DD-PBE0 on HSE06 geometries gives F on O's site next to interstitial H in cubic Y2O3 [Ia-3] (charge -1, spin 1/2, about C1 symmetry, nucleus: Y with 5 O at 2.20 to 2.34 Å and 1 F at 2.35 Å, with the most spin) an integrated spin magnetization in the atom's Voronoi volume of 0.202 electrons.
r²SCAN on HSE06 geometries predicts that the (Al(Si) + O(C)) complex in 4H-SiC [P6₃mc] (4H polytype, charge 0, spin 1/2, on the hexagonal site of C and the quasi-cubic site of Si, about C1 symmetry, nucleus: C with 4 Si at 1.85 to 1.88 Å, 1.85 Å from the atom with the most spin) has an integrated spin magnetization in the atom's Voronoi volume of 0.037 electrons.
DD-PBE0 on HSE06 geometries gives the (Li(Al) + S(N)) complex in 2H-AlN (charge +2, spin 3/2, about C3v symmetry, nucleus: Al with 4 N at 1.87 to 1.89 Å, 1.89 Å from the atom with the most spin, mean of 6 alike) (remark: the ground state is unsure) an integrated spin magnetization in the atom's Voronoi volume of -0.003 electrons.
hybrid DFT (HSE06) gives the Mn(Zr) defect in monoclinic ZrO₂ (charge -1, spin 2, about C1 symmetry, nucleus: Mn with 6 O at 1.89 to 2.28 Å, part of the defect and with the most spin) an integrated spin magnetization in the atom's Voronoi volume of 3.848 electrons, a s contribution to the site's PAW-sphere spin magnetisation of 0.025 electrons, a p-orbital spin population in the atom's PAW sphere of 0.027 electrons and an atomic d spin population ρd (PAW sphere) of 3.764 electrons.
r²SCAN on HSE06 geometries predicts that the (Ca(Al) + Si(Al)) complex in α-Al₂O₃ [R3̄c] (charge +2, spin 1, about C1 symmetry, nucleus: Si with 6 O at 1.80 to 1.84 Å, part of the defect, 5.28 Å from the atom with the most spin) has an integrated spin magnetization in the atom's Voronoi volume of 0.000 electrons.
hybrid DFT (HSE06) predicts that the (Ba(Hf) + Nb(Hf)) complex in monoclinic HfO₂ [P2₁/c] (charge 0, spin 1/2, about C1 symmetry, nucleus: Nb with 7 O at 1.82 to 2.28 Å, part of the defect, 4.68 Å from the atom with the most spin) (remark: this charge is never the stable one) has an integrated spin magnetization in the atom's Voronoi volume of 0.000 electrons.
DD-PBE0 on HSE06 geometries gives the (Ta(Hf) + Hᵢ) complex in ordered Hf₀.₅Zr₀.₅O₂ [Pc] (polar orthorhombic phase, Hf and Zr in alternate (001) planes, charge +1, spin 1/2, about C1 symmetry, nucleus: Zr with 7 O at 2.04 to 2.25 Å, 3.46 Å from the atom with the most spin) (remark: this charge is never the stable one) an integrated spin magnetization in the atom's Voronoi volume of 0.009 electrons.
r²SCAN on HSE06 geometries gives the (Fe(Ga) + Zn(Ga)) complex in beta-Ga₂O₃ (charge +2, spin 3, on the Ga site with 4 O at a mean 1.84 Å and the Ga site with 6 O at a mean 2.00 Å, about C1 symmetry, nucleus: O with 3 Ga at 1.87 to 2.04 Å, 5.77 Å from the atom with the most spin) (remark: the ground state is unsure) an integrated spin magnetization in the atom's Voronoi volume of 0.305 electrons.
r²SCAN on HSE06 geometries predicts that the (Cd(Ga) + Zn(Ga)) complex in zinc-blende GaP (charge -1, spin 1/2, about Cs symmetry, nucleus: P with 4 Ga at 2.36 to 2.37 Å, 7.55 Å from the atom with the most spin) has an integrated spin magnetization in the atom's Voronoi volume of 0.027 electrons.
PBEsol on HSE06 geometries gives the Rh(Ti) defect in rutile TiO₂ [P4₂/mnm] (charge 0, spin 1/2, about C2h symmetry, nucleus: Rh with 6 O at 1.95 to 2.00 Å, part of the defect and with the most spin) an integrated spin magnetization in the atom's Voronoi volume of 0.517 electrons.
r²SCAN on HSE06 geometries predicts that the Be(C) defect in C [Fd3̄m] (charge 0, spin 1, about Cs symmetry, nucleus: C with 4 C at 1.53 to 1.55 Å, 2.41 Å from the atom with the most spin, mean of 6 alike) has an integrated spin magnetization in the atom's Voronoi volume of 0.038 electrons.
hybrid DFT (HSE06) gives the (C(Si) + Ti(Si)) complex in β-Si₃N₄ (charge -3, spin 1/2, about C1 symmetry, nucleus: Si with 4 N at 1.67 to 1.76 Å, 3.03 Å from the atom with the most spin) an integrated spin magnetization in the atom's Voronoi volume of 0.004 electrons, a s contribution to the site's PAW-sphere spin magnetisation of 0.003 electrons, a p-orbital spin population in the atom's PAW sphere of 0.001 electrons and an atomic d spin population ρd (PAW sphere) of 0.001 electrons.